CeCo2P2 in I4/mmm by PBEsol+SOC -> electronic DOS in a window of about ±0.4 eV centered on the Fermi energy 1.313 states/eV per atom, highest spin moment of any atom 0.644 μ_B, max. abs. orbital moment on a single atom 0.079 μ_B
FeCo2NiB4 in Pm, C-for-B substitution (site 3 of 4), 1 in 16 by BLYP -> electronic DOS in a window of about ±0.4 eV centered on the Fermi energy 0.408 states/eV per atom
CoCu in P3m1, Ni substituting for Cu (site 4 of 4), 25% Ni by DFT-PBEsol -> electronic DOS in a window of about ±0.4 eV centered on the Fermi energy 0.865 states/eV per atom, electron spin polarization in an energy window around EF -46.08 %, net μ_spin per cell 6.564 μ_B, highest spin moment of any atom 1.680 μ_B
NbMo3Co3 in P-6m2 by DFT (LDA) -> electronic DOS in a window of about ±0.4 eV centered on the Fermi energy 1.088 states/eV per atom
Nb5WSn2 in P-4m2 by DFT-PBEsol -> electronic DOS in a window of about ±0.4 eV centered on the Fermi energy 0.969 states/eV per atom
AgAl2Te4 in P-42m by mBEEF -> electronic DOS in a window of about ±0.4 eV centered on the Fermi energy 0.404 states/eV per atom
Sr2Au3Zn4Al in C222, Li substituting for Zn (site 2 of 3), 1 in 12 by N12 -> electronic DOS in a window of about ±0.4 eV centered on the Fermi energy 0.426 states/eV per atom
YTaN2 in R-3m, O-for-N substitution, 1 in 14 by DFT-r2SCAN -> electronic DOS in a window of about ±0.4 eV centered on the Fermi energy 0.326 states/eV per atom
Au2CuSn in R3m, Zn-for-Au substitution (11-fold site), 12.5% Zn by DFT-HSE06 -> electronic DOS in a window of about ±0.4 eV centered on the Fermi energy 0.282 states/eV per atom
LaNiGa3 in I4mm, Ba-for-La substitution, 1 in 5 by DFT-r2SCAN -> electronic DOS in a window of about ±0.4 eV centered on the Fermi energy 0.488 states/eV per atom
TiNi3Si4 in Pm, neutral Ti interstitial, 32-atom cell by vdW-DF2 (remark: doubtful: a label or description may not fit the structure that was computed) -> electronic DOS in a window of about ±0.4 eV centered on the Fermi energy 0.506 states/eV per atom
La2Zn3AlGe4 in C222, Si-for-Ge substitution (site 1 of 3), 1 in 12 by DFT (LDA) -> electronic DOS in a window of about ±0.4 eV centered on the Fermi energy 0.422 states/eV per atom
Mg2TiPd9 in P4/mmm, neutral Pd-site vacancy (site 2 of 4), 48-atom cell by DFT-PBEsol -> electronic DOS in a window of about ±0.4 eV centered on the Fermi energy 0.810 states/eV per atom
CaPtSn in P31m, neutral C in an interstitial position, 27-atom cell by DFT-HSE06 -> electronic DOS in a window of about ±0.4 eV centered on the Fermi energy 0.362 states/eV per atom
Hf3Ru4Al in R-3m, neutral Al antisite on the Hf site (14-fold site), 32-atom cell by DFT-HSE06 -> electronic DOS in a window of about ±0.4 eV centered on the Fermi energy 0.341 states/eV per atom
TiV3 in Fm-3m, neutral vanadium antisite on the Ti site, 32-atom cell by DFT (LDA) -> electronic DOS in a window of about ±0.4 eV centered on the Fermi energy 1.804 states/eV per atom
MgLa2Zn3Al4 in P-4m2, neutral Al-site vacancy (site 3 of 3), 30-atom cell by DFT-HSE06 -> electronic DOS in a window of about ±0.4 eV centered on the Fermi energy 0.341 states/eV per atom
Ag4GeSb3Te8 in R-3m, Se-for-Te substitution (next to 3 Ag and 3 Sb), 1 in 16 by DFT-PBEsol -> electronic DOS in a window of about ±0.4 eV centered on the Fermi energy 0.304 states/eV per atom
CoAl6Si2 in P31m by DFT-r2SCAN -> electronic DOS in a window of about ±0.4 eV centered on the Fermi energy 0.234 states/eV per atom
Ag5BiTe6 in C2/m, neutral Ag antisite on the Te site (site 2 of 2), 36-atom cell by DFT-HSE06 -> electronic DOS in a window of about ±0.4 eV centered on the Fermi energy 0.415 states/eV per atom
Hf2Zr2NbS10 in P3m1, neutral Hf-site vacancy (site 1 of 2), 45-atom cell by HSE06+D3(BJ) (remark: doubtful: the cells may differ in a second way, such as a distortion that only some of them made, so their differences needn't come from the stated change) -> electronic DOS in a window of about ±0.4 eV centered on the Fermi energy 0.099 states/eV per atom
HfTi9Ge6 in P312, neutral Ti vacancy (site 4 of 4), 32-atom cell by r2SCAN+SOC -> electronic DOS in a window of about ±0.4 eV centered on the Fermi energy 0.697 states/eV per atom
orthorhombic SrCuO2, Si-for-Cu substitution, 1 in 8 by DFT-PBEsol -> electronic DOS in a window of about ±0.4 eV centered on the Fermi energy 0.181 states/eV per atom
TiSnPt2Se8 in P-1, Nb-for-Pt substitution, 1 in 4 by MS-B86bl -> electronic DOS in a window of about ±0.4 eV centered on the Fermi energy 0.206 states/eV per atom